Simulation summary

* GaF<sub>3</sub>(01-12) at its fivefold site, reaction Ga* + 3 F* + Zn(C2H5)2(g) → Ga vacancy + GaF2(C2H5)(g) + ZnF(C2H5)(g) at a top Ga atom (originally bonded to 5 F), 2.01 nm² cell: r²SCAN+rVV10 (remark: this method missed its lab check on which materials etch) energy of the overall reaction per atom removed 4.03 eV
* N at the Σ7 STGB (boundary plane (21-30), tilt axis [0001]) in hcp Ru, interstitial, 3.28 solute atoms per nm²: r²SCAN + Landauer transport (remark: this method missed its lab check on pure metals' clean boundaries) change in specific resistance relative to the clean grain boundary 0.124 fΩ m², specific resistance (resistance × area) 0.700 fΩ m², electron reflection coefficient R (mean) 50.6 %, Landauer conductance per unit cross-sectional area 0.7230 ×10¹⁵ S/m²
* gas-phase dissociation Mo(allyl)2⁺ → Mo(allyl) + allyl⁺: ωB97M-V//ωB97X-D3(BJ) (remark: not checked against measurements) energy of dissociation at 0 K 5.00 eV
* gas-phase electron-impact dissociative ionization CH<sub>3</sub>CF<sub>3</sub> + e⁻ → CF<sub>3</sub>CH<sub>2</sub>⁺ (rearranged) + H + 2e⁻, parent molecule: 1,1,1-trifluoroethane: r²SCAN-D4//ωB97X-D3(BJ) 0 K thermochemical limit for the reaction 13.31 eV
* bare TiSi<sub>2</sub> (C54) (001), tricarbonyl(trimethylenemethane)ruthenium adsorbed on a full inhibitor layer of butanethiol (bound by BuSH → C4H9S* + H*; 5.1 per nm²), 1.57 nm² cell, gas at 10 Pa: transition-state theory on r²SCAN+rVV10 (remark: not checked against measurements; the slab has a lower form; with estimated vibrations) log10 θ<sub>eq</sub> of the intact molecule at 250 °C, neglecting reactions -10.4
* amorphous SiO2, one Kr atom, at one cell's lowest site, centred 3.09 Å from the nearest atom of the undisturbed glass, closest contact Kr to O 3.16 Å: r²SCAN+rVV10 (remark: not checked against measurements; a learned potential made the glass) solution energy E<sub>sol</sub> (gas-phase reference, negative = bound) -0.25 eV, ZPE correction to E<sub>sol</sub> 0.01 eV
* pristine tungsten (110) substrate, C atom (in C5H5Ru; bonded to H, 2 C and Ru; one of 5 alike) of the adsorbed product of the step RuCp2 → Ru(C5H5)* + C5H5*, coverage 0.88 per nm²: r²SCAN+rVV10 (remark: the product may have lower forms) bonded C–H distance 1.08 Å, shortest C–C bond length 1.42 Å, longest C–C bond length 1.43 Å, bonded C–Ru distance 2.32 Å, height h above the top non-H atom of the adsorbate-free slab 3.8 Å
* bare (110) face of RuAl, surface Ru atom (bonded to 6 Al and 4 Ru, and to C and Al of the adsorbate; 0.2 Å above the adsorbate-free surface's top heavy atom) beside reacted AlMe2Cl (split into C2H6Al (on Ru) and Cl (on Al and Ru)), coverage 1.00 per nm²: r²SCAN on r²SCAN+rVV10 geometries (remark: other products may be lower) Q<sub>Bader</sub> of Ru (ground state) -1.85 e, q<sub>Bader</sub>(Ru) with the core hole (hole charge included) -1.64 e
* aqueous-phase H<sub>2</sub>O<sub>2</sub> oxidation of the SiH<sub>2</sub>(OH)-Si(OH)<sub>3</sub> cluster model of Si at its Si-Si bond, 3 further explicit waters, etchant at 1 mol/L, multistep oxidation: DLPNO-CCSD(T)/CBS//B3LYP-D4 plus ωB97M-V/SMD solvation (remark: this method missed its lab check; the change with temperature is unreliable) per-bond log10 TST rate (rate in s⁻¹) for 1 M etchant at T = 80 °C -2.8
* reaction Al(N(CH3)2)(Cp)* → Al(Cp)* + N(CH3)2* on Al-terminated γ-TiAl(110): RPBE//rev-vdW-DF2 energy barrier for the surface reaction from the adsorbed initial state 0.84 eV
* α-As2Te3 [C2/m], Mg on As's site, on the 4i site with 6 Te neighbours at a mean 2.88 Å, in the growth that favours it most, with chemical potentials relative to the elements of -2.12 eV for Mg and 0 eV for As: r²SCAN+rVV10 with HSE06 band edges + a hydrogenic model with r²SCAN's band mass (remark: not checked against measurements) ΔE<sub>f</sub>(q = 0) with the Fermi energy at the VBM 0.75 eV
* the transition state of the gas-phase oxidative addition WCp2 + H2 → WH2Cp2, singlet path: ωB97X-D3(BJ) (remark: spin-contaminated) imaginary frequency magnitude 412 1/cm, net charge of the first reactant fragment from Hirshfeld population analysis -0.02 e, magnitude of the net spin population on the first reactant's atoms 0.01
* adlayer of CoCp on Al/Co-terminated CoAl(110), 0.91 nm² cell: optB88-vdW//rev-vdW-DF2 (remark: not checked against measurements) adsorbate formation energy averaged over the layer, 1.1 nm⁻², with chemical potentials set by Co(s), CH<sub>4</sub>(g) and H<sub>2</sub>(g) 4.85 eV, adsorbate formation energy averaged over the layer, 3.3 nm⁻², with chemical potentials set by Co(s), CH<sub>4</sub>(g) and H<sub>2</sub>(g) 5.10 eV, adsorbate formation energy averaged over the layer, 4.4 nm⁻², with chemical potentials set by Co(s), CH<sub>4</sub>(g) and H<sub>2</sub>(g) 5.39 eV
* initially bare Ir(111), after adsorbing 3.9 S per nm², reaction 1/2 S2(g) → S(surface), 0.76 nm² cell: rev-vdW-DF2//r²SCAN+rVV10 (remark: r2SCAN+rVV10 missed its lab check) coverage-averaged reaction energy, 0 → this coverage -3.03 eV, average reaction energy from 1.3 per nm² to this coverage -3.00 eV
* gaseous SiO(OH), name: hydroxooxosilicon: PBE0-D3(BJ)//ωB97X-D3(BJ) (remark: not checked against measurements) first vertical ionization energy 10.34 eV, adiabatic ionisation energy 9.27 eV, vertical first electron affinity 2.07 eV, electron affinity E(optimized neutral) − E(optimized anion) 2.42 eV, first VDE of the corresponding monoanion 2.76 eV
* interstitial oxygen in amorphous InGaZnO<sub>4</sub>, at a site where it rests at charge 0 as a peroxide ion, with O bonded to In at 2.16 Å, In at 2.40 Å, and O bonded to Ga at 1.86 Å, In at 2.24 Å, Fermi level at the conduction band minimum, against ½O2: hybrid DFT (HSE06) (remark: a learned potential made the glass; not checked against measurements, and a related check on crystals missed; one site in one model) defect formation energy E^f[X^q] for q = 0 1.02 eV, defect formation energy E^f[X^q] for q = -2 -1.51 eV
* gaseous GaFI, name: fluoroiodogallium: B2GP-PLYP-D3(BJ)//ωB97X-D3(BJ) (remark: not checked against measurements; probably a little low, as the bonds to iodine come out too short) vertical first electron affinity 2.38 eV, first VDE of the corresponding monoanion 3.35 eV
* α-Al2O3 [R-3c], interstitial Ru, in its lowest form at each charge: hybrid DFT (HSE06) (remark: the supercell may bias an open shell's anisotropy; not checked against measurements) change in charged-state formation energy at E<sub>F</sub> = VBM, q = +1, hydrostatic ΔV/V = -1.5% 396 meV, change in charged-state formation energy at E<sub>F</sub> = VBM, q = +1, hydrostatic ΔV/V = +1.5% -384 meV, E<sub>form</sub>(ε<sub>biax</sub> = -2%) − E<sub>form</sub>(ε<sub>biax</sub> = 0), (001) plane, q = +1, E<sub>F</sub> = E<sub>V</sub> 734 meV, E<sub>form</sub>(ε<sub>biax</sub> = +2%) − E<sub>form</sub>(ε<sub>biax</sub> = 0), (001) plane, q = +1, E<sub>F</sub> = E<sub>V</sub> -532 meV, formation enthalpy change of the defect in charge state +1 with uniaxial loading along [100] to -1% strain, preferred orientation, Fermi energy at the valence-band edge 113 meV, formation enthalpy change of the defect in charge state +1 with uniaxial loading along [100] to +1% strain, preferred orientation, Fermi energy at the valence-band edge -117 meV
* near-interface Si dangling bond with three N back-bonds at Si<sub>3</sub>N<sub>4</sub> on both polar faces of Al<sub>0.25</sub>Ga<sub>0.75</sub>N, 5.1 Å into the amorphous Si3N4 from interface 2, the N face, (000-1), of Al0.25Ga0.75N against Si3N4, total charge 0, reaction: Si-H + HF → Si-F + H2: DFT (r2SCAN) (remark: one path at one site in one model; not checked against measurements) forward barrier height 1.68 eV, activation energy for the reverse reaction, E<sub>a</sub>,r 0.71 eV, E<sub>FS</sub> − E<sub>IS</sub> 0.98 eV
* a-InGaO (In:Ga = 3:1), O atom (bonded to 2 In and 1 Ga; 3.31 Å from the defect) at an O vacancy (charge +2; the missing O was bonded to 1 In and 2 Ga; nearest metals Ga at 2.1 Å, In at 2.3 Å, Ga at 2.8 Å, In at 3.4 Å and Ga at 3.4 Å): HSE06 on r²SCAN geometries (remark: such values missed their lab check; a learned potential made the glass; includes a lasting rearrangement of the glass) nuclear quadrupole coupling constant C_Q of ¹⁷O 5.16 MHz
* a-GaZnO (Ga:Zn = 1:5), Zn atom (bonded to 4 O; 3.57 Å from the defect) at interstitial H (charge -1; as H on metal; nearest metals Zn at 1.7 Å, Zn at 2.0 Å, Zn at 2.2 Å, Zn at 3.0 Å and Ga at 3.2 Å): DFT (r2SCAN) (remark: such values missed their lab check; a learned potential made the glass; usually not the lowest form at this charge; the sign means little, as η is near 1) zinc-67 quadrupolar coupling C_Q -13.5 MHz, electric-field-gradient (EFG) asymmetry η 0.96
* the reaction Mo((CH3)3CN)2(N(CH3)2)* → Mo((CH3)3CN)(N(CH3)2)* + (CH3)3CN* on Si-terminated hexagonal MoSi2(10-11): harmonic transition-state theory on rev-vdW-DF2 (remark: this method missed its lab check on barriers) log10(k<sub>1</sub>/s⁻¹), forward step, T = 200 °C 5.5, log10(k<sub>1</sub>/s⁻¹), forward step, T = 300 °C 6.7, log10(k<sub>1</sub>/s⁻¹), forward step, T = 400 °C 7.6, log10 of the reverse rate constant in s⁻¹ at 300 °C, per site at unit coverages 2.8
* amorphous InGaZnO_x (In/Ga/Zn molar ratio 3/1/1), In atom (bonded to 6 O; 3.75 Å from the defect) at an O vacancy holding two H (charge 0; as two H on metals; the missing O was bonded to 1 In and 3 Zn; nearest metals Zn at 1.9 Å, Zn at 2.1 Å, In at 2.1 Å, Zn at 2.8 Å and Zn at 3.3 Å): DFT (r2SCAN) (remark: not checked against measurements; a learned potential made the glass; with the core hole its sign may differ) In 1s binding energy shift without final-state effects, relative to the In average in the defect-free film -0.34 eV, initial-state ΔBE(In 1s) vs. the same atom without the defect -0.10 eV
* the reaction CH3N* → CH3* + N* on Si-terminated PtSi(011) (axes b < a < c): harmonic transition-state theory on r²SCAN+rVV10//rev-vdW-DF2 (remark: the same calculation in rev-vdW-DF2 missed its lab check on barriers; the surface itself rearranges) log10(k<sub>1</sub>/s⁻¹), forward step, T = 200 °C -12.3, log10(k<sub>1</sub>/s⁻¹), forward step, T = 300 °C -7.9, log10(k<sub>1</sub>/s⁻¹), forward step, T = 400 °C -4.8, log10 of the reverse rate constant in s⁻¹ at 300 °C, per site at unit coverages -10.5
* amorphous InGaZnO_x (In/Ga/Zn molar ratio 2/1/1), O atom (bonded to 3 In and 1 Zn; 4.00 Å from the defect) at interstitial H (charge +1; as a hydroxyl; nearest metals In at 2.6 Å, In at 2.7 Å, In at 2.7 Å, Zn at 2.8 Å and Ga at 3.2 Å): LAK on r²SCAN geometries (remark: such values missed their lab check; a learned potential made the glass) nuclear quadrupole coupling constant C_Q of ¹⁷O -3.40 MHz
* MoF<sub>6</sub>* + H* -> MoF<sub>5</sub>* + HF* on Mo (111): harmonic transition-state theory on RPBE//rev-vdW-DF2 (remark: only an estimate, as no saddle converged; further bonds break past the saddle) base-10 logarithm of the per-site forward rate constant in s⁻¹ at 200 °C and unit coverages 4.9, base-10 logarithm of the per-site forward rate constant in s⁻¹ at 300 °C and unit coverages 6.0, base-10 logarithm of the per-site forward rate constant in s⁻¹ at 400 °C and unit coverages 6.8, log10 of the reverse rate constant in s⁻¹ at 300 °C, per site at unit coverages 6.7
* Si, Zn–As defect pair (Zn<sub>Si</sub>–As<sub>Si</sub>), charge -1, atom: As with 3 Si at 2.39 Å and 1 Zn at 2.46 Å, part of the defect: r²SCAN ΔSCF (remark: such values missed their lab check; one k-point can split like atoms by about 0.3 eV) As 3d XPS chemical shift vs. As on the Si site (q = +1) -1.19 eV, initial-state As 3d binding-energy shift with respect to the As_Si defect with charge +1 -1.23 eV, final-state screening term in ΔE<sub>B</sub>(As 3d) relative to As_Si(q = +1) 0.04 eV
* gaseous CClI, name: chloroiodomethylene: binary-encounter-Bethe (BEB) theory on Hartree-Fock orbitals with an ωB97M-V threshold (remark: not checked against measurements) Maxwell-averaged electron ionisation rate coefficient ⟨σv⟩ at T<sub>e</sub> = 2 eV 4.1e-16 m³/s, Maxwell-averaged electron ionisation rate coefficient ⟨σv⟩ at T<sub>e</sub> = 3 eV 3e-15 m³/s, Maxwell-averaged electron ionisation rate coefficient ⟨σv⟩ at T<sub>e</sub> = 5 eV 1.7e-14 m³/s, Maxwell-averaged electron ionisation rate coefficient ⟨σv⟩ at T<sub>e</sub> = 10 eV 8e-14 m³/s
* bare (100) face of TiN, full inhibitor layer of N,N-dimethylaniline (bound by PhNMe2 → C8H10N* + ½ H2), 1.78 nm² cell, 2.2 molecules per nm²: RPBE//r²SCAN+rVV10 (remark: r2SCAN+rVV10 missed its lab check on layers' densities and losses; its electronic state is in doubt) mean per-molecule reaction energy (ΔE) 1.11 eV, energy change on re-adsorption of the most loosely bound inhibitor molecule 1.21 eV
* freestanding HfO<sub>2</sub> membrane with (111) faces and 5 cation layers, derived from the polar oIII polymorph (Pca2_1), polar axis c, at -1.5% biaxial strain, with 1 × (OH⁻ added on the positive face and H⁺ added on the negative face) per 44 Å² cell: r²SCAN+rVV10 (remark: not checked against measurements) mean cation–O bond length for 2-coordinate O on the positively polarized surface 2.02 Å, average q<sub>Bader</sub> of O bound to 2 cations (P+ face) -1.29 e, mean cation–O bond length for 3-coordinate O on the positively polarized surface 2.14 Å, average q<sub>Bader</sub> of O bound to 3 cations (P+ face) -1.32 e, mean cation–O bond length for 4-coordinate O on the positively polarized surface 2.16 Å, average q<sub>Bader</sub> of O bound to 4 cations (P+ face) -1.34 e
* RhSn4 [I41/acd], r2SCAN structure: DFT (PBEsol) Fermi velocity averaged over the Fermi surface 6.39 ×10⁵ m/s
* substitutional N at the O site in a-InGaZnO with In:Ga:Zn = 1:2:1, at an O site originally bonded to Ga at 1.85 Å, Zn at 1.94 Å, In at 2.27 Å: HSE06 (relaxed in HSE06) (remark: a learned potential made the glass; not checked against measurements, and a related check on crystals missed; one site in one model) effective Hubbard correlation energy U of the defect 0.94 eV